First-principles data

Cr$_{4}$NiGaC$_{2}$ (No. 187) (+1.5% uniaxial strain along [11-20]) was studied in r2SCAN+rVV10, where its reflectance at 589 nm equals 60.46 %, its refractive index at 589 nm equals 3.249, its imaginary refractive index (589 nm) equals 3.849, its refractive index at 193 nm equals 1.809 and its imaginary refractive index (193 nm) equals 2.929.
Within DFT-PBEsol, TaNbRh6 (P4/mmm) (-4.5% biaxial strain in the (001) plane) is found to have a reflectance at 589 nm of 60.94 %, an imaginary refractive index (589 nm) of 3.962, a refractive index at 193 nm of 0.923 and an imaginary refractive index (193 nm) of 2.377.
Within DFT-PBEsol, HfSn2 (Cmcm) is found to have a reflectance at 589 nm of 58.70 %, a refractive index at 589 nm of 4.068, an imaginary refractive index (589 nm) of 3.703, a refractive index at 193 nm of 0.884 and an imaginary refractive index (193 nm) of 2.823.
Hf$_{3}$Pb (No. 221) was studied in DFT-r2SCAN, where its reflectance at 589 nm equals 45.24 %, its refractive index at 589 nm equals 2.242, its imaginary refractive index (589 nm) equals 2.422, its refractive index at 193 nm equals 1.603 and its imaginary refractive index (193 nm) equals 2.698.